* rearranged form of amorphous Al2O3 with OH, after replacing 5.4 OH per nm² by F, reaction OH(surface) + HF(g) → F(surface) + H2O(g), 1.11 nm² cell: HSE06//r²SCAN+rVV10 (remark: not checked against measurements; a rebuilt layer, which a real surface needn't reach; one patch of a glass that a learned potential made) mean reaction energy between zero coverage and this coverage -0.45 eV, interval-averaged reaction energy (coverage from 3.6/nm² to the current coverage) -0.26 eV
* initially bare Al(111), after adsorbing 1.2 H per nm², reaction 1/2 H2(g) → H(surface), 0.83 nm² cell: RPBE//r²SCAN+rVV10 (remark: r2SCAN+rVV10 missed its lab check) mean reaction energy between zero coverage and this coverage 0.36 eV
* w-ZnO(10$\bar{1}$0) (wurtzite) following HF adsorption on the clean surface to θ = 6.0 nm⁻², reaction HF(g) → HF(surface, split or whole), 1.34 nm² cell: r²SCAN+rVV10 (remark: not checked against measurements; a rebuilt layer, which a real surface needn't reach) mean reaction energy between zero coverage and this coverage -1.59 eV, interval-averaged reaction energy (coverage from 4.5/nm² to the current coverage) -1.36 eV
* hydroxylated anatase TiO$_{2}$ (001) slab, 4.7 terminal OH per nm², 4.7 OH per nm² replaced by Br, reaction OH(surface) + 1/2 Br2(g) → Br(surface) + 1/2 O2(g) + 1/2 H2(g), 1.28 nm² cell: RPBE//r²SCAN+rVV10 (remark: not checked against measurements) mean reaction energy between zero coverage and this coverage 1.95 eV
* initially bare monoclinic ZrO2(-111), after adsorbing 10.5 HF per nm², reaction HF(g) → HF(surface, split or whole), 1.33 nm² cell: HSE06//r²SCAN+rVV10 (remark: not checked against measurements; a rebuilt layer, which a real surface needn't reach) mean reaction energy between zero coverage and this coverage -1.28 eV, interval-averaged reaction energy (coverage from 6.8/nm² to the current coverage) -0.71 eV
* H-covered TiN(100) at a coverage of 1.4 H atoms/nm², starting from the clean surface, reaction H(g) → H(surface), 0.71 nm² cell: r²SCAN+rVV10 (remark: not checked against measurements) mean reaction energy between zero coverage and this coverage -2.22 eV
* S adsorbed on clean Ni(111), coverage 6.4 nm⁻², reaction 1/2 S2(g) → S(surface), 0.62 nm² cell: r²SCAN+rVV10 (remark: this method missed its lab check; its electronic state is in doubt) mean reaction energy between zero coverage and this coverage -2.76 eV, interval-averaged reaction energy (coverage from 4.8/nm² to the current coverage) -2.35 eV
* Si$_{0.5}$Ge$_{0.5}$(100)-2×1 with one H per dimer atom, post-adsorption of 0.8 HCl/nm², reaction HCl(g) → HCl(surface, split or whole), 1.23 nm² cell: (RPA+rSE)@PBEsol//r²SCAN+rVV10 (remark: r2SCAN+rVV10 missed its lab check on metals; a rebuilt layer, which a real surface needn't reach; one random arrangement of the alloy) mean reaction energy between zero coverage and this coverage -1.02 eV
* O adsorbed on clean Ru(0001), coverage 4.0 nm⁻², reaction O(g) → O(surface), 0.76 nm² cell: rev-vdW-DF2//r²SCAN+rVV10 (remark: r2SCAN+rVV10 missed its lab check) mean reaction energy between zero coverage and this coverage -6.22 eV
* Cl-covered GaAs(110) at a coverage of 5.9 Cl atoms/nm², starting from the clean surface, reaction 1/2 Cl2(g) → Cl(surface), 1.35 nm² cell: RPBE//r²SCAN+rVV10 (remark: r2SCAN+rVV10 missed its lab check on metals; a rebuilt layer, which a real surface needn't reach) mean reaction energy between zero coverage and this coverage -1.54 eV, interval-averaged reaction energy (coverage from 4.4/nm² to the current coverage) -1.76 eV
* amorphous HfO$_{2}$, initial OH coverage 6.7 nm⁻², adsorbed HF amount 3.3 nm⁻², reaction HF(g) → HF(surface, split or whole), 1.20 nm² cell: RPBE//r²SCAN+rVV10 (remark: not checked against measurements; a rebuilt layer, which a real surface needn't reach; one patch of a glass that a learned potential made) mean reaction energy between zero coverage and this coverage -0.99 eV, interval-averaged reaction energy (coverage from 1.7/nm² to the current coverage) -0.74 eV
* restructured bare (010) surface of β-Ga$_{2}$O$_{3}$ following adsorption of 10.2 molecules of HBr per square nanometer, reaction HBr(g) → HBr(surface, split or whole), 1.37 nm² cell: rev-vdW-DF2//r²SCAN+rVV10 (remark: not checked against measurements; a rebuilt layer, which a real surface needn't reach) mean reaction energy between zero coverage and this coverage -1.50 eV, interval-averaged reaction energy (coverage from 7.3/nm² to the current coverage) -0.78 eV
* GaN(10$\bar{1}$0) from a bare start, with 2.0 N per nm² substituted, each by 3 Cl, reaction N(surface) + 3/2 Cl2(g) → 3 Cl(surface) + 1/2 N2(g), 0.99 nm² cell: RPBE//r²SCAN+rVV10 (remark: not checked against measurements) mean reaction energy between zero coverage and this coverage -5.07 eV
* initially clean α-MoO$_{3}$(010) slab in which 10.8 oxygen atoms per nm² have each been exchanged for 2 F, reaction O(surface) + 2 HF(g) → 2 F(surface) + H2O(g), 1.29 nm² cell: rev-vdW-DF2//r²SCAN+rVV10 (remark: not checked against measurements; a rebuilt layer, which a real surface needn't reach; the slab may be too thin) mean reaction energy between zero coverage and this coverage -0.39 eV, interval-averaged reaction energy (coverage from 7.0/nm² to the current coverage) -0.40 eV
* F adsorbed on clean Mo(110), coverage 21.5 nm⁻², reaction HF(g) → F(surface) + 1/2 H2(g), 0.84 nm² cell: RPBE//r²SCAN+rVV10 (remark: r2SCAN+rVV10 missed its lab check; a rebuilt layer, which a real surface needn't reach) mean reaction energy between zero coverage and this coverage -0.53 eV
* rearranged form of bare β-Si3N4(0001), after replacing 2 N by 3 O at 1.3 places per nm², reaction 2 N(surface) + 3/2 O2(g) → 3 O(surface) + N2(g), 1.50 nm² cell: RPBE//r²SCAN+rVV10 (remark: not checked against measurements; a rebuilt layer, which a real surface needn't reach; its edge-sharing tetrahedra may be unusually reactive) mean reaction energy between zero coverage and this coverage -9.88 eV
* H-covered RuAl(110) at a coverage of 4.0 H atoms/nm², starting from the clean surface, reaction H(g) → H(surface), 1.00 nm² cell: rev-vdW-DF2//r²SCAN+rVV10 (remark: r2SCAN+rVV10 missed its lab check; r2SCAN+rVV10's magnetism here may be an artefact) mean reaction energy between zero coverage and this coverage -3.11 eV
* H adsorbed on clean Ir(111), coverage 5.2 nm⁻², reaction H(g) → H(surface), 0.76 nm² cell: rev-vdW-DF2//r²SCAN+rVV10 (remark: r2SCAN+rVV10 missed its lab check) mean reaction energy between zero coverage and this coverage -2.91 eV
* hydroxylated bixbyite In2O3(111), with 3.4 bridging OH per nm², after replacing 1.1 OH per nm² by Br, reaction OH(surface) + 1/2 Br2(g) → Br(surface) + 1/2 O2(g) + 1/2 H2(g), 1.78 nm² cell: HSE06//r²SCAN+rVV10 (remark: not checked against measurements) mean reaction energy between zero coverage and this coverage 0.83 eV
* initially bare Cu(110), after adsorbing 11.2 Br per nm², reaction Br(g) → Br(surface), 0.72 nm² cell: RPBE//r²SCAN+rVV10 (remark: r2SCAN+rVV10 missed its lab check; a rebuilt layer, which a real surface needn't reach) mean reaction energy between zero coverage and this coverage -2.15 eV
* HCl-dosed-and-adsorbed Si(100)(2×1)-H (one H atop each dimer atom, 0.8 HCl taken up per nm²), reaction HCl(g) → HCl(surface, split or whole), 1.18 nm² cell: HSE06//r²SCAN+rVV10 (remark: r2SCAN+rVV10 missed its lab check on metals; a rebuilt layer, which a real surface needn't reach) mean reaction energy between zero coverage and this coverage -0.77 eV
* rearranged form of amorphous SiO2 with OH, after adsorbing 0.7 HCl per nm², reaction HCl(g) → HCl(surface, split or whole), 1.45 nm² cell: RPA@PBEsol//r²SCAN+rVV10 (remark: not checked against measurements; one patch of a glass that a learned potential made) mean reaction energy between zero coverage and this coverage -0.34 eV
* MgO(100) from a bare start, with 11.4 O per nm² substituted, each by 2 F, reaction O(surface) + 2 HF(g) → 2 F(surface) + H2O(g), 1.41 nm² cell: RPBE//r²SCAN+rVV10 (remark: not checked against measurements; a rebuilt layer, which a real surface needn't reach; the slab may be too thin) mean reaction energy between zero coverage and this coverage -1.88 eV, interval-averaged reaction energy (coverage from 8.5/nm² to the current coverage) -1.47 eV
* O adsorbed on clean Pt(111), coverage 5.0 nm⁻², reaction O(g) → O(surface), 0.80 nm² cell: rev-vdW-DF2//r²SCAN+rVV10 (remark: r2SCAN+rVV10 missed its lab check; r2SCAN+rVV10's magnetism here may be an artefact) mean reaction energy between zero coverage and this coverage -4.21 eV